Calculated properties

- Ti-N scission by HF at an oxidized Ti nitride surface (aqueous, cluster model TiF3-NHTi(OH)3), with 3 extra explicit water molecules and 1 M etchant, route where the new group first attaches to the metal: ωB97M-V/SMD//B3LYP-D4 (remark: this method missed its lab check; includes the metal's uptake of water; the metal may hold too few waters; forms with a further bridge, which can be much lower, were left out) reactant-complex free energy at 25 °C, referenced to the free reactants -81.1 kJ mol⁻¹, free energy of TS1 (Ti–F formation with H transfer) relative to the isolated reactants at 25 °C -57.3 kJ mol⁻¹, intermediate free energy referenced to the free reactants (bond not yet broken, entering group other than water bonded to the metal, 25 °C) -113.6 kJ mol⁻¹, relative free energy of TS2 at 25 °C (Ti-N cleavage, separated reactants taken as zero) -78.7 kJ mol⁻¹, ΔG of the product complex vs. separated reactants (25 °C) -163.8 kJ mol⁻¹
- H3PO4-mediated hydrolytic scission of the Si–O bond in aqueous Si(OH)3-OTi(OH)3 (a molecular model of titanium silicate), associative pathway, 3 additional explicit waters, etchant concentration 1 mol/L: r²SCAN-D4/SMD//B3LYP-D4 (remark: this method missed its lab check; includes the metal's uptake of water; the metal may hold too few waters; forms with a further bridge, which can be much lower, were left out) reactant-complex free energy at 25 °C, referenced to the free reactants -30.8 kJ mol⁻¹, ΔG‡(TS1) relative to separated reactants (Si–O formation + 2 H transfers, 25 °C) 36.7 kJ mol⁻¹, G_rel of the intermediate (adduct, 25 °C, separated reactants as reference) 34.0 kJ mol⁻¹, relative free energy of TS2 at 25 °C (Si-O cleavage, separated reactants taken as zero) 53.0 kJ mol⁻¹, ΔG of the product complex vs. separated reactants (25 °C) -3.0 kJ mol⁻¹
- H3PO4-induced splitting of the Si–N bond in a water-solvated silicon nitride cluster (SiF3-N(SiH3)2), etchant 1 mol dm⁻³, 1 additional explicit solvent water, associative mechanism: LC-ωPBE-D3(BJ)/SMD//B3LYP-D4 (remark: this method missed its lab check) reactant-complex free energy at 25 °C, referenced to the free reactants 27.6 kJ mol⁻¹, ΔG of TS1 for Si-O bond formation at 25 °C with respect to the separate reactants 30.0 kJ mol⁻¹, ΔG of the first intermediate (adduct) vs. separated reactants at 25 °C 13.6 kJ mol⁻¹, G(TS2) − G(separated reactants) for H transfer at 25 °C 36.3 kJ mol⁻¹, G(INT2, adduct) − G(separated reactants) at 25 °C 6.3 kJ mol⁻¹, Gibbs free energy of TS3 (Si-N bond cleavage) relative to the separated reactants at 25 °C 25.4 kJ mol⁻¹
- acid-hydrolytic Ge-H bond rupture in the GeH2(SiH3)-H cluster of SiGe with H3O⁺ in water, direct mechanism with no adduct intermediate, 3 additional explicit waters, etchant concentration 1 mol/L: r²SCAN-D4/SMD//B3LYP-D4 (remark: this method missed its lab check) reactant-complex free energy at 25 °C, referenced to the free reactants 33.8 kJ mol⁻¹, ΔG(separated reactants → TS) at 25 °C for Ge–H rupture accompanied by Ge–O formation and 2 H transfers 135.5 kJ mol⁻¹, ΔG of the product complex vs. separated reactants (25 °C) 28.1 kJ mol⁻¹
- the aqueous cleavage of the Si-H bond of Si(GeH3)3-H (a cluster model of SiGe) by water (helped by NH3), 3 further explicit waters, etchant at 1 mol/L, associative path: ωB97M-V/C-PCM//B3LYP-D4 (remark: this method missed its lab check) reactant-complex free energy at 25 °C, referenced to the free reactants 46.1 kJ mol⁻¹, free energy of TS1 (Si–O formation with H transfer) relative to the isolated reactants at 25 °C 81.9 kJ mol⁻¹, G_rel of the intermediate (adduct, 25 °C, separated reactants as reference) 61.4 kJ mol⁻¹, relative Gibbs energy of TS2 (Si-H cleavage and H transfer, 25 °C, separated reactants = 0) 108.3 kJ mol⁻¹, ΔG of the product complex vs. separated reactants (25 °C) -19.0 kJ mol⁻¹
- aqueous cleavage of the Zn-O bond of Zn(OH)(H2O)2-OSn(OH)3 (a cluster model of an oxide of In, Ga, Zn or Sn, such as IGZO or ITO) by F⁻, with 3 extra explicit water molecules and 1 M etchant, route where the new group first attaches to the metal: ωB97M-V/SMD//B3LYP-D4 (remark: this method missed its lab check; includes the metal's uptake of water; the metal may hold too few waters; forms with a further bridge, which can be much lower, were left out) reactant-complex free energy at 25 °C, referenced to the free reactants -83.6 kJ mol⁻¹, ΔG of TS1 for Zn-F bond formation at 25 °C with respect to the separate reactants -67.4 kJ mol⁻¹
- cleavage of the Si–O bond by aqueous HF2⁻ in the SiF3-OSi(OH)3 cluster model of SiO2, associative pathway, 6 additional explicit waters, etchant concentration 1 mol/L: LC-ωPBE-D3(BJ)/SMD//B3LYP-D4 (remark: this method missed its lab check) reactant-complex free energy at 25 °C, referenced to the free reactants 9.5 kJ mol⁻¹, ΔG of TS1 for Si-F bond formation at 25 °C with respect to the separate reactants 20.9 kJ mol⁻¹, ΔG of the first intermediate (adduct) vs. separated reactants at 25 °C -28.1 kJ mol⁻¹, Gibbs free energy ΔG at 25 °C of the second transition state, in which the Si–F bond forms and hydrogen is transferred, referenced to infinitely separated reactants -4.0 kJ mol⁻¹, G(INT2, adduct) − G(separated reactants) at 25 °C -41.3 kJ mol⁻¹, Gibbs energy of the third reaction intermediate (adduct) minus the summed Gibbs energies of the individual reactants at 25 °C -42.7 kJ mol⁻¹
- H2O2 + F⁻ (aq) oxidation of the Si–C bond of the SiC or SiCO cluster model SiF3–CH2SiH3, microsolvated by 3 additional waters, 1 M etchant with its components preassociated, oxidation via a stepwise route: ωB97M-V/SMD//B3LYP-D4 (remark: this method missed its lab check) reactant-complex free energy at 25 °C, referenced to the free reactants 25.3 kJ mol⁻¹, ΔG of the first intermediate (adduct) vs. separated reactants at 25 °C -20.6 kJ mol⁻¹, G(INT2, adduct) − G(separated reactants) at 25 °C 46.2 kJ mol⁻¹, ΔG of the product complex vs. separated reactants (25 °C) -328.1 kJ mol⁻¹
- NH3-assisted hydrolysis of the Si–N bond in the silicon nitride cluster model Si(NHSiH3)(NH2)2-NHSiH3 in aqueous solution, associative pathway, 3 additional explicit waters, etchant concentration 1 mol/L: PBE0-D3(BJ)/SMD//B3LYP-D4 (remark: this method missed its lab check) reactant-complex free energy at 25 °C, referenced to the free reactants 16.8 kJ mol⁻¹, free energy of TS1 (Si–O formation with H transfer) relative to the isolated reactants at 25 °C 59.6 kJ mol⁻¹, ΔG of the first intermediate (adduct) vs. separated reactants at 25 °C 58.5 kJ mol⁻¹, G(INT2, adduct) − G(separated reactants) at 25 °C 2.3 kJ mol⁻¹, free energy at 25 °C of the third activated complex (2 hydrogen transfers) with the separated reactants taken as zero 43.3 kJ mol⁻¹, Gibbs energy of the third reaction intermediate (adduct) minus the summed Gibbs energies of the individual reactants at 25 °C 29.7 kJ mol⁻¹
- Si–Si cleavage through NH3-assisted water attack on SiH(OH)2-SiH3 (a molecular model of silicon) in aqueous solution, associative pathway, 3 additional explicit waters, etchant concentration 1 mol/L: PBE0-D3(BJ)/SMD//B3LYP-D4 (remark: this method missed its lab check) reactant-complex free energy at 25 °C, referenced to the free reactants 4.2 kJ mol⁻¹, ΔG of the first intermediate (adduct) vs. separated reactants at 25 °C 49.7 kJ mol⁻¹, G(INT2, adduct) − G(separated reactants) at 25 °C 39.5 kJ mol⁻¹, ΔG(TS3) vs. separated reactants, Si–Si bond breaking, T = 25 °C 47.6 kJ mol⁻¹, ΔG(isolated reactants → IM3) at 25 °C (bond broken and new group on the center in IM3) 14.3 kJ mol⁻¹, free energy of the H-transfer transition state TS4 relative to the isolated reactants at 25 °C 15.3 kJ mol⁻¹
- aqueous Ga–N oxidation reaction between Br2 and the GaCl2(H2O)–NH2 molecular cluster model of GaN, 1 M etchant, +3 explicit H2O, multi-step oxidation: ωB97M-V/C-PCM//B3LYP-D4 (remark: this method missed its lab check; includes the metal's uptake of water; the metal may hold too few waters) reactant-complex free energy at 25 °C, referenced to the free reactants 22.5 kJ mol⁻¹, Gibbs free energy of Int-1 referenced to reactants at infinite separation, bond whole, no new group besides water on the metal, T = 25 °C 42.1 kJ mol⁻¹, Gibbs energy of intermediate II relative to the separated reactants, post-oxidant-cleavage, bond intact, no new non-water group on the metal, 25 °C 12.0 kJ mol⁻¹, ΔG(TS3, Ga–Br formation) vs. separated reactants at 25 °C 33.0 kJ mol⁻¹, Gibbs energy of the third intermediate relative to the separated reactants (with the bond whole and a new group other than water on the metal after the oxidant has split, 25 °C) 19.3 kJ/mol, ΔG of the product complex vs. separated reactants (25 °C) 14.0 kJ mol⁻¹
- O–O-preserving pathway for Ti–N cleavage by H2O2(aq) in a TiF3-NHTi(OH)3 cluster representing the oxidized surface of titanium nitride, with 3 extra explicit water molecules and 1 M etchant, route where the new group first attaches to the metal: ωB97M-V/C-PCM//B3LYP-D4 (remark: this method missed its lab check; includes the metal's uptake of water; the metal may hold too few waters; forms with a further bridge, which can be much lower, were left out) reactant-complex free energy at 25 °C, referenced to the free reactants -87.8 kJ mol⁻¹, ΔG of TS1 for Ti-O bond formation at 25 °C with respect to the separate reactants -56.6 kJ mol⁻¹, G(first intermediate) − G(separated reactants) at 25 °C (intermediate with the bond intact and a new non-water group on the metal) -86.1 kJ mol⁻¹, G(TS2) − G(separated reactants) for H transfer at 25 °C -82.7 kJ mol⁻¹, Gibbs energy of the 2nd intermediate with respect to the infinitely separated reactants at 25 °C (bond retained, new group other than water coordinated to the metal) -82.0 kJ mol⁻¹, Gibbs free energy of TS3 (H transfer) relative to the separated reactants at 25 °C -75.8 kJ mol⁻¹
- HF etching step in water breaking the Si-O bond of SiF-O at a corner of the otherwise H-capped prism Si6O9, on the edge between its two triangles, a cluster model of SiO2, associative pathway, 3 additional explicit waters, etchant concentration 1 mol/L: LC-ωPBE-D3(BJ)/SMD//B3LYP-D4 (remark: this method missed its lab check) reactant-complex free energy at 25 °C, referenced to the free reactants 26.7 kJ mol⁻¹, free energy of TS1 (Si–F formation with H transfer) relative to the isolated reactants at 25 °C 47.7 kJ mol⁻¹, ΔG of the first intermediate (adduct) vs. separated reactants at 25 °C 29.9 kJ mol⁻¹, Gibbs free energy of TS2 (Si–O bond formation) relative to the separated reactants at 25 °C 51.0 kJ mol⁻¹, G(INT2, adduct) − G(separated reactants) at 25 °C 49.4 kJ mol⁻¹, Gibbs energy of the third reaction intermediate (adduct) minus the summed Gibbs energies of the individual reactants at 25 °C 42.0 kJ mol⁻¹
- H3PO4-induced splitting of the Si–N bond in a water-solvated silicon nitride cluster (Si(OH)3-NH2), associative pathway, 6 additional explicit waters, etchant concentration 1 mol/L: ωB97M-V/C-PCM//B3LYP-D4 (remark: this method missed its lab check) reactant-complex free energy at 25 °C, referenced to the free reactants 0.8 kJ mol⁻¹, G_rel of the intermediate (adduct, 25 °C, separated reactants as reference) -10.6 kJ mol⁻¹, relative free energy of TS2 at 25 °C (Si-N cleavage, separated reactants taken as zero) 12.1 kJ mol⁻¹, ΔG of the product complex vs. separated reactants (25 °C) -61.3 kJ mol⁻¹
- Ge-H bond cleavage in GeH(SiH3)2-H, a SiGe cluster model, by aqueous HF with H3O⁺, explicit solvation by 3 extra waters, 1 molar etchant in preassociated form, direct channel, not via an adduct: PBE0-D3(BJ)/SMD//B3LYP-D4 (remark: this method missed its lab check) reactant-complex free energy at 25 °C, referenced to the free reactants 33.1 kJ mol⁻¹, ΔG(separated reactants → TS) at 25 °C for Ge–H rupture accompanied by Ge–F formation and 3 H transfers 134.9 kJ mol⁻¹, ΔG of the product complex vs. separated reactants (25 °C) 28.5 kJ mol⁻¹
- the aqueous oxidation of the Cd-Se bond of Cd(OH)(H2O)2-SeH (a cluster model of CdSe) by Br2, 3 further explicit waters, etchant at 1 mol/L, multistep oxidation: ωB97M-V/SMD//B3LYP-D4 (remark: this method missed its lab check; includes the metal's uptake of water; the metal may hold too few waters) reactant-complex free energy at 25 °C, referenced to the free reactants 8.3 kJ mol⁻¹, Gibbs energy of intermediate II relative to the separated reactants, post-oxidant-cleavage, bond intact, no new non-water group on the metal, 25 °C -86.6 kJ mol⁻¹, Gibbs energy of the third intermediate relative to the separated reactants (with the bond whole and no new group other than water on the metal after the oxidant has split, 25 °C) -97.9 kJ/mol, TS4 Gibbs free energy w.r.t. reactants at infinite separation (Cd–Br bond making, 25 °C) -92.4 kJ mol⁻¹, Gibbs energy of the fourth intermediate relative to the separated reactants (with the bond whole and a new group other than water on the metal after the oxidant has split, 25 °C) -108.2 kJ/mol, ΔG of the product complex vs. separated reactants (25 °C) -168.4 kJ mol⁻¹
- HF-induced B–O bond rupture in aqueous solution for the borosilicate glass model B(OH)F-OSi(OH)3, associative pathway, 3 additional explicit waters, etchant concentration 1 mol/L: PBE0-D3(BJ)/SMD//B3LYP-D4 (remark: this method missed its lab check) reactant-complex free energy at 25 °C, referenced to the free reactants 10.2 kJ mol⁻¹, ΔG of the product complex vs. separated reactants (25 °C) -9.5 kJ mol⁻¹
- cleavage of the Si–O bond by aqueous HF2⁻ in the Si(GeH3)3-OH cluster model of SiGe, associative pathway, 3 additional explicit waters, etchant concentration 1 mol/L: ωB97M-V/C-PCM//B3LYP-D4 (remark: this method missed its lab check) reactant-complex free energy at 25 °C, referenced to the free reactants 24.8 kJ mol⁻¹, ΔG‡(TS1) relative to separated reactants (Si–F formation + 2 H transfers, 25 °C) 53.5 kJ mol⁻¹, G_rel of the intermediate (adduct, 25 °C, separated reactants as reference) 32.8 kJ mol⁻¹, ΔG of the product complex vs. separated reactants (25 °C) 3.1 kJ mol⁻¹
- Si–Cl bond-breaking reaction of Si(SiH3)3–Cl, a cluster model for Si following halogen-based etching, with HF2⁻(aq), no further explicit waters, etchant at 1 mol/L, associative path: DLPNO-CCSD(T)/CBS//B3LYP-D4 plus ωB97M-V/SMD solvation (remark: this method missed its lab check; with so few waters the separated reactants lie too high, so the etchant seems too reactive) reactant-complex free energy at 25 °C, referenced to the free reactants 28.0 kJ mol⁻¹, G_rel of the intermediate (adduct, 25 °C, separated reactants as reference) -19.2 kJ mol⁻¹, ΔG of the product complex vs. separated reactants (25 °C) -33.5 kJ mol⁻¹
- water-induced Si–O bond scission in aqueous SiF3-OSi(OH)3 (a molecular model of SiO2), no further explicit waters, etchant at 1 mol/L, associative path: PBE0-D3(BJ)/SMD//B3LYP-D4 (remark: this method missed its lab check) reactant-complex free energy at 25 °C, referenced to the free reactants 3.7 kJ mol⁻¹, ΔG of TS1 for Si-O bond formation at 25 °C with respect to the separate reactants 25.2 kJ mol⁻¹, ΔG of the first intermediate (adduct) vs. separated reactants at 25 °C 20.4 kJ mol⁻¹, G(TS2) − G(separated reactants) for H transfer at 25 °C 112.3 kJ mol⁻¹, G(INT2, adduct) − G(separated reactants) at 25 °C 43.1 kJ mol⁻¹, Gibbs free energy of TS3 (Si-O bond cleavage) relative to the separated reactants at 25 °C 44.3 kJ mol⁻¹
- Si(CH3)(OH)2–OSi(OH)3 + H2PO4⁻(aq) (Si–O cleavage, low-k SiCOH cluster model), associative pathway, 3 additional explicit waters, etchant concentration 1 mol/L: ωB97M-V/SMD//B3LYP-D4 (remark: this method missed its lab check) reactant-complex free energy at 25 °C, referenced to the free reactants -11.8 kJ mol⁻¹, ΔG of TS1 for Si-O bond formation at 25 °C with respect to the separate reactants 49.7 kJ mol⁻¹, G_rel of the intermediate (adduct, 25 °C, separated reactants as reference) 49.2 kJ mol⁻¹, ΔG(TS2, Si–O cleavage + H transfer) vs. separated reactants at 25 °C 70.1 kJ mol⁻¹, ΔG of the product complex vs. separated reactants (25 °C) -0.9 kJ mol⁻¹
- Si–Si cleavage through H3PO4-assisted water attack on SiF3-SiH3 (a molecular model of silicon) in aqueous solution, associative pathway, 3 additional explicit waters, etchant concentration 1 mol/L: PBE0-D3(BJ)/SMD//B3LYP-D4 (remark: this method missed its lab check) reactant-complex free energy at 25 °C, referenced to the free reactants 19.9 kJ mol⁻¹, ΔG‡(TS1) relative to separated reactants (Si–O formation + 2 H transfers, 25 °C) 39.8 kJ mol⁻¹, G_rel of the intermediate (adduct, 25 °C, separated reactants as reference) 19.2 kJ mol⁻¹, TS2 free energy relative to the sum of the isolated reactants (Si-Si breaking, transfer of 2 H, T = 25 °C) 114.8 kJ mol⁻¹, ΔG of the product complex vs. separated reactants (25 °C) -69.7 kJ mol⁻¹
- aqueous Ga(OH)2(H2O)-AsH2 + HF reaction (Ga–As cleavage, GaAs cluster model), with 6 extra explicit water molecules and 1 M etchant, route where the new group first attaches to the metal: ωB97M-V/C-PCM//B3LYP-D4 (remark: this method missed its lab check; includes the metal's uptake of water; the metal may hold too few waters) reactant-complex free energy at 25 °C, referenced to the free reactants -25.3 kJ mol⁻¹, ΔG of TS1 for Ga-F bond formation at 25 °C with respect to the separate reactants 2.5 kJ mol⁻¹, G(first intermediate) − G(separated reactants) at 25 °C (intermediate with the bond intact and a new non-water group on the metal) -37.3 kJ mol⁻¹, G(TS2, 2 H transfers) − G(separated reactants) at 25 °C 55.6 kJ mol⁻¹, Gibbs energy of the 2nd intermediate with respect to the infinitely separated reactants at 25 °C (bond retained, new group other than water coordinated to the metal) 0.4 kJ mol⁻¹, ΔG of the product complex vs. separated reactants (25 °C) -24.4 kJ mol⁻¹
- the aqueous cleavage of the Si-Cl bond of Si(SiH3)3-Cl (a cluster model of silicon after a halogen's etch) by HF, 1 further explicit water, etchant at 1 mol/L, associative path: DLPNO-CCSD(T)/CBS//B3LYP-D4 plus ωB97M-V/SMD solvation (remark: this method missed its lab check) reactant-complex free energy at 25 °C, referenced to the free reactants 33.8 kJ mol⁻¹, G_rel of the intermediate (adduct, 25 °C, separated reactants as reference) 57.1 kJ mol⁻¹, ΔG of the product complex vs. separated reactants (25 °C) 36.4 kJ mol⁻¹